Calculated properties

[r2SCAN ΔSCF on r2SCAN+rVV10 geometries] hydroxylated (0001) slab of hexagonal La2O3 (OH coverage: 10.0 nm⁻²), C atom (in C2H5Zn; bonded to 3 H and C) of the adsorbed product of the step O-H* + ZnEt2 → O-ZnEt* + C2H6, surface concentration Γ = 0.83 nm⁻² (remark: its lab check passed, but had no case like this; one of several forms of this termination; the surface is metastable, as it has a lower form; the product may have lower forms; a little less sure, as it converged slowly): core-level C 1s binding energy (from the vacuum level of the adsorbate-free surface, calibrated to one measured line) = 288.71 eV
[PBEsol ΔSCF on r2SCAN+rVV10 geometries] α-cristobalite SiO2(101) with 4.9 single silanols per nm², C atom (in C2H6Al; bonded to 2 H, C and Al) of the adsorbed product of the step O-AlEt2* → O-AlHEt* + CH2=CH2 (earlier: AlEt3 monomer binds at O-H and loses Et as C2H6), coverage 0.61 per nm² (remark: its lab check passed, but had no case like this; the product may have lower forms): core-level C 1s binding energy (from the vacuum level of the adsorbate-free surface, calibrated to one measured line) = 288.99 eV
[r2SCAN ΔSCF on r2SCAN+rVV10 geometries] hydroxylated m-HfO2(001) slab with 7.6 bridge-bonded OH per nm² of surface, C atom (bonded to H, N and C; one of 2 alike) of intact adsorbed pyridine, surface concentration Γ = 0.95 nm⁻² (remark: its lab check passed, but had no case like this): core-level C 1s binding energy (from the vacuum level of the adsorbate-free surface, calibrated to one measured line) = 291.08 eV
[RPBE ΔSCF on r2SCAN+rVV10 geometries] 0.25 ML O(hcp)/Ru(0001)-(2×2), C atom (bonded to 2 H, N and C; C-N 1.40 Å, C-C 1.52 Å; one of 3 alike) of intact adsorbed Hf(NEt2)4, surface concentration Γ = 0.57 nm⁻² (remark: its lab check passed, but had no case like this): core-level C 1s binding energy (from the Fermi level, calibrated to one measured line) = 285.12 eV
[r2SCAN ΔSCF on r2SCAN+rVV10 geometries] (0001)-oriented wurtzite-phase ZnO, surface-hydroxylated to 5.6 bridging OH groups/nm², C atom (bonded to 2 O, and to O of the surface) of intact adsorbed CO2, surface concentration Γ = 0.92 nm⁻² (remark: the slab has an unscreened polarization field; the slab's own field lowers the top's lines by roughly 0.2 eV against the substrate's; a bond of the surface opens; less sure, as electrons probably drifted into a level that the hole pulls down): core-level C 1s binding energy (from the vacuum level of the adsorbate-free surface, calibrated to one measured line) = 292.10 eV
[PBEsol ΔSCF on r2SCAN+rVV10 geometries] bare C54-TiSi2(001), C atom (bonded to 3 H and C, and to Ti of the surface) of intact adsorbed Ta(NtBu)(NEt2)3, coverage 0.64 per nm² (remark: its lab check passed, but had no case like this; the thin slab distorts; the surface is metastable, as it has a lower form; partly dissociated, with a bond stretched by over 18%; at best metastable, as a reacted form is lower; a bond of the surface opens): core-level C 1s binding energy (from the Fermi level, calibrated to one measured line) = 285.05 eV
[HSE06 ΔSCF on r2SCAN+rVV10 geometries] bare anatase TiO2(101), C atom (bonded to N and 2 C; C-N 1.35 Å, C-C 1.40 to 1.41 Å) of intact adsorbed benzotriazole, coverage 0.86 per nm² (remark: its lab check passed, but had no case like this): core-level C 1s binding energy (from the vacuum level of the adsorbate-free surface, calibrated to one measured line) = 291.63 eV
[PBEsol ΔSCF on r2SCAN+rVV10 geometries] amorphous InGaZnO4 with 6.9 OH per nm², C atom (bonded to 3 H and N; C-N 1.46 Å; one of 2 alike) of intact adsorbed Hf(NEtMe)4, coverage 0.43 per nm² (remark: its lab check passed, but had no case like this; one small patch, and a learned potential made the glass; the surface is metastable, as it has a lower form; at best metastable, as a reacted form is lower): core-level C 1s binding energy (from the vacuum level of the adsorbate-free surface, calibrated to one measured line) = 289.75 eV
[RPBE ΔSCF on r2SCAN+rVV10 geometries] bare TiN(100), C atom (in C5H5; bonded to H and 2 C, and to Ti of the surface; one of 2 alike) of reacted NiCp2 (split into C5H5Ni (on N) and C5H5 (on Ti)), coverage 0.86 per nm² (remark: its lab check passed, but had no case like this; other products may be lower): core-level C 1s binding energy (from the Fermi level, calibrated to one measured line) = 284.04 eV
[r2SCAN ΔSCF on r2SCAN+rVV10 geometries] bare Mo(110), C atom (bonded to 3 H and C; C-C 1.51 Å) of intact adsorbed Ru(EtCp)2, coverage 0.89 per nm² (remark: its lab check passed, but had no case like this; partly dissociated, with a bond stretched by over 18%): core-level C 1s binding energy (from the Fermi level, calibrated to one measured line) = 284.85 eV
[r2SCAN ΔSCF on r2SCAN+rVV10 geometries] p(2×2)-O/Pt(111) (0.25 ML, fcc hollow), C atom (in C5H4N; bonded to H and 2 C; 3.1 Å above the adsorbate-free surface's top heavy atom; one of 2 alike) of reacted pyridine (split into C5H4N (on O and Pt) and H (on Pt)), surface concentration Γ = 0.94 nm⁻² (remark: its lab check passed, but had no case like this; other products may be lower): core-level C 1s binding energy (from the Fermi level, calibrated to one measured line) = 283.84 eV
[HSE06 ΔSCF on r2SCAN+rVV10 geometries] clean (0001) surface of β-Si3N4, C atom (bonded to O and W, and to N of the surface; one of 3 alike) of intact adsorbed W(CO)6, surface concentration Γ = 0.67 nm⁻² (remark: its lab check passed, but had no case like this; the surface is metastable, as it has a lower form; less sure, as electrons probably drifted into a level that the hole pulls down): core-level C 1s binding energy (from the vacuum level of the adsorbate-free surface, calibrated to one measured line) = 290.98 eV
[PBEsol ΔSCF on r2SCAN+rVV10 geometries] bare W(110), C atom (in CO; bonded to O, and to 3 W of the surface) of reacted COS (split into CO (on W) and S (on W)), coverage 0.88 per nm² (remark: its lab check passed, but had no case like this; other products may be lower): core-level C 1s binding energy (from the Fermi level, calibrated to one measured line) = 284.84 eV
[r2SCAN ΔSCF on r2SCAN+rVV10 geometries] chlorinated α-Al2O3(0001), with 5.1 terminal Cl and 5.1 bridging OH per nm², C atom (in C4H10AlO; bonded to 3 H and Al) of the adsorbed product of the step O-H* + AlMe2(OiPr) → O-AlMe(OiPr)* + CH4, coverage 0.73 per nm² (remark: its lab check passed, but had no case like this; the product may have lower forms): core-level C 1s binding energy (from the vacuum level of the adsorbate-free surface, calibrated to one measured line) = 289.60 eV
[PBEsol ΔSCF on r2SCAN+rVV10 geometries] bare Cu(111), C atom (bonded to 3 C) of intact adsorbed (1,3-cyclohexadiene)(methylcyclopentadienyl)iridium, coverage 0.67 per nm² (remark: its lab check passed, but had no case like this; partly dissociated, with a bond stretched by over 18%): core-level C 1s binding energy (from the Fermi level, calibrated to one measured line) = 284.17 eV
[r2SCAN ΔSCF on r2SCAN+rVV10 geometries] bare Ge(100), with buckled dimers (p(2×2)), C atom (in C8H13Pt; bonded to 3 H and C) of reacted Pt(MeCp)Me3 (split into C8H13Pt (on Ge) and CH3 (on Ge)), coverage 0.78 per nm² (remark: its lab check passed, but had no case like this; other products may be lower): core-level C 1s binding energy (from the vacuum level of the adsorbate-free surface, calibrated to one measured line) = 290.36 eV
[r2SCAN ΔSCF on r2SCAN+rVV10 geometries] Si(100)-(2×1):F with F–Si–Si–F dimers, C atom (bonded to 3 H and Al; one of 2 alike) of intact adsorbed AlMe2Cl, surface concentration Γ = 0.85 nm⁻² (remark: its lab check passed, but had no case like this; at best metastable, as a reacted form is lower): core-level C 1s binding energy (from the vacuum level of the adsorbate-free surface, calibrated to one measured line) = 289.06 eV
[r2SCAN ΔSCF on r2SCAN+rVV10 geometries] pristine Ta(110), C atom (bonded to 2 C and N, and to Ta of the surface) of intact adsorbed aniline, surface concentration Γ = 0.81 nm⁻² (remark: its lab check passed, but had no case like this): core-level C 1s binding energy (from the Fermi level, calibrated to one measured line) = 286.09 eV
[r2SCAN ΔSCF on r2SCAN+rVV10 geometries] hydroxylated bixbyite In2O3(111), with 3.4 bridging OH per nm², C atom (in C5H7O2; bonded to O and 2 C; one of 2 alike) of reacted acetylacetone (enol) (split into C5H7O2 (on In) and H (on O)), coverage 0.56 per nm² (remark: other products may be lower; less sure, as electrons probably drifted into a level that the hole pulls down): core-level C 1s binding energy (from the vacuum level of the adsorbate-free surface, calibrated to one measured line) = 291.36 eV
[HSE06 ΔSCF on r2SCAN+rVV10 geometries] hydroxylated m-ZrO2(-111) slab with 4.5 bridge-bonded OH per nm² of surface, C atom (in C7H10NZr; bonded to H, 2 C and Zr; one of 5 alike) of the adsorbed product of the step O-Zr(C5H5)(NMe2)2* → O-Zr(C5H5)(NMeCH2)* + HNMe2 (earlier: ZrCp(NMe2)3 binds at O-H and loses NMe2 as HNMe2), surface concentration Γ = 0.75 nm⁻² (remark: its lab check passed, but had no case like this; the product may have lower forms): core-level C 1s binding energy (from the vacuum level of the adsorbate-free surface, calibrated to one measured line) = 289.38 eV
[LAK ΔSCF on r2SCAN geometries] Ti3AlC(001)/monoclinic HfO2(001)/Ti3AlC(001), C atom (bonded to 5 Ti at 2.02 to 2.12 Å and 1 La at 2.60 Å; bonded to the added La; 2.1 Å into the electrode from the electrode's outer plane) at La on Ti's site (0.5 Å outside the electrode's outer plane) in a stack (remark: atoms' shifts narrowly missed their lab check; one small model of the interface; atoms move off their sites; the stack's own moments are left out): core-level C 1s binding energy (from the Fermi level, calibrated to one measured line) = 281.78 eV, core-level C 1s binding-energy shift (relative to the mean line inside the electrode without the defect) = -0.22 eV
[PBEsol ΔSCF on r2SCAN+rVV10 geometries] bare θ-TaN(0001), ending in Ta, C atom (in C2H5O; bonded to 2 H, O and C) of reacted EtOH (split into C2H5O (on Ta) and H (on Ta)), surface concentration Γ = 1.12 nm⁻² (remark: its lab check passed, but had no case like this; the surface is metastable, as it has a lower form; other products may be lower): core-level C 1s binding energy (from the Fermi level, calibrated to one measured line) = 286.45 eV
[r2SCAN ΔSCF on r2SCAN+rVV10 geometries] clean GaN(10-10) slab, C atom (bonded to H and 2 C, and to Ga of the surface) of intact adsorbed acetylacetone (enol), surface concentration Γ = 1.01 nm⁻² (remark: its lab check passed, but had no case like this; at best metastable, as a reacted form is lower): core-level C 1s binding energy (from the vacuum level of the adsorbate-free surface, calibrated to one measured line) = 289.23 eV
[PBEsol ΔSCF on r2SCAN+rVV10 geometries] clean AlN(10-10) slab, C atom (in C6H14N; bonded to 3 H and C; C-C 1.54 Å; one of 2 alike) of the adsorbed product of the step SiH3(NiPr2) → SiH3* + NiPr2*, surface concentration Γ = 1.08 nm⁻² (remark: its lab check passed, but had no case like this; the product may have lower forms): core-level C 1s binding energy (from the vacuum level of the adsorbate-free surface, calibrated to one measured line) = 289.84 eV